{"formula": "gas-phase reaction Mg(acac)2(NMe3) → Mg(acac)2 + NMe3", "case": "acac: acetylacetonato", "xc": "CCSD(T)//PBE0-D3(BJ)", "remark": "not checked against measurements", "reaction enthalpy for bond cleavage at 298 K [kJ/mol]": 69.7}
{"formula": "gas-phase reaction Ga(iBu)Cl2 → GaCl2 + iBu", "xc": "CCSD(T)//PBE0-D3(BJ)", "remark": "not checked against measurements", "reaction enthalpy for bond cleavage at 298 K [kJ/mol]": 312.5}